Simulation summary

At the HSEsol level, a RhPt$_8$Al$_2$(001) slab (space group C2/m) (thickness t = 17.7 Å) shows an average DOS within approximately ±0.2 eV of the Fermi level of 0.560 states/eV per atom. According to PET-OMat-S (machine-learned potential), an Au$_4$Cu(100) slab (space group I4/m) (thickness t = 9.6 Å) has a γ$_{surf}$ of 1.04 J/m². Measurements on Cu0.2Au0.8 (alloy) find a mean surface energy of 1.14 J/m² (1123 K). According to r2SCAN meta-GGA, the (11-20) surface of NaO (space group P63/mmc) (5.5 Å film) has an ionization potential (IP) of 3.38 eV. At the DFT (PBEsol) level, a neutral Ca-on-Bi antisite in CaPt7Bi2P2 (space group I4/mmm) (24-atom cell, from the pure elements) (remark: doubtful) shows a formation energy of -1.55 eV. At the DFT (PBEsol) level, a thin (100)-oriented layer of Co$_3$Pt$_2$Ni$_4$ (thickness ≈ 11 Å, indices referred to the ordered cell, Fe substituted for the outermost Ni) shows a work function of 4.67 eV. At the DFT (PBEsol) level, CaRhP (space group P2$_1$3) shows a ΔH$_f$ of -1.06 eV atom⁻¹. According to SCAN, zincblende beryllium selenide has an average volume per atom of 17.1 A^3/atom. At the DFT (PBEsol) level, Y incorporated on the Sr sublattice (Y$_{Sr}$) in strontium orthostannate (Sr$_2$SnO$_4$) (space group P4$_2$/ncm) (sublattice concentration 1/8) shows a substitution energy E$_{sub}$ of -0.10 eV. According to MACE-MPA-0 (machine-learned potential), Sn incorporated on the In sublattice (Sn$_{In}$) in Sc$_2$InC (space group R$\bar{3}$m) (sublattice concentration 1/7) has a substitution energy E$_{sub}$ of -0.50 eV. At the PBEsol+SOC level, Au incorporated on the Pt sublattice (Au$_{Pt}$) in Ti$_6$PtSn (space group Pm$\bar{3}$) (sublattice concentration 1/4) (remark: doubtful: it includes the strain energy of another functional's geometry) shows a substitution energy E$_{sub}$ of 0.78 eV. According to SevenNet-0 (machine-learned potential), Te incorporated on the As sublattice (Te$_{As}$) (site 3 of 3) in Ga$_5$AlAs$_3$Sb$_3$ (space group Cm) (sublattice concentration 1/9) has a substitution energy E$_{sub}$ of 0.13 eV. At the r2SCAN meta-GGA level, vanadium incorporated on the Ti sublattice (site 1 of 2) in Ba$_4$Ti$_3$O$_{10}$ (space group Fmm2) (sublattice concentration 1/6) shows a calculated gap between the highest occupied and lowest unoccupied levels of 0.444 eV. According to WC, a Cs$_2$NaScH$_6$(110) slab (space group Fm$\bar{3}$m) (thickness t = 12.5 Å) has an ionization potential (IP) of 4.77 eV. At the BEEF-vdW level, F incorporated on the O sublattice (F$_{O}$) (next to 2 Fe and 2 Ti) in iron dititanate (FeTi$_2$O$_5$) (space group P$\bar{1}$) (sublattice concentration 1/20) (remark: doubtful: it includes the strain energy of another functional's geometry) shows a substitution energy E$_{sub}$ of -0.40 eV. At the r2SCAN meta-GGA level, CaTiNbIr2 (space group I-4m2) shows a cell length a of 4.360 angstrom and a unit-cell parameter c of 10.53 angstrom. According to DFT (PBEsol), Sn$_2$Te$_3$ (space group R$\bar{3}$m) has an average DOS within approximately ±0.2 eV of the Fermi level of 0.529 states/eV per atom. At the HSE06 hybrid DFT level, a neutral W antisite on the Al site (W$_{Al}$) in W$_5$AlN$_6$ (space group P3m1) (48 atoms/cell) shows an average DOS within approximately ±0.4 eV of the Fermi level of 0.406 states/eV per atom. At the HSE06 hybrid DFT level, a CeCuOTe(100) slab (space group P4/nmm) (thickness t = 4.0 Å) (remark: doubtful: it includes the strain energy of another functional's geometry) shows a γ$_{surf}$ of 0.46 J/m². At the MACE-MPA-0 (machine-learned potential) level, BeZn$_2$SSe$_2$ (space group Imm2) shows a ΔH$_f$ of -0.77 eV atom⁻¹. At the HSE06 hybrid DFT level, Cs$_2$AuCdO (space group P2$_1$/m) (remark: doubtful: it includes the strain energy of another functional's geometry) shows a ΔH$_f$ of -0.61 eV atom⁻¹. At the HSE12 level, niobium diselenide (NbSe$_2$) (space group P6$_3$/mmc) shows an average DOS within approximately ±0.4 eV of the Fermi level of 0.485 states/eV per atom. According to rigid-ion Morse (force field), Ca$_2$Ge$_3$O$_8$ (space group C2/m) has an average volume per atom of 11.8 A^3/atom. According to HSE06 hybrid DFT, a thin (11$\bar{2}$0)-oriented layer of potassium hexafluoroiridate(V) (KIrF$_6$) (thickness ≈ 8 Å, indices referred to the ordered cell, Br substituted for the outermost F) (remark: doubtful: the cells may be in different spin or electronic states, so their differences needn't come from the stated change) has an ionization potential (IP) of 6.64 eV. At the r2SCAN meta-GGA level, a Ge$_4$S$_2$SeTe(010) slab (space group P2$_1$/m) (thickness t = 7.8 Å) (remark: doubtful: it includes the strain energy of another functional's geometry) shows a γ$_{surf}$ of 0.08 J/m².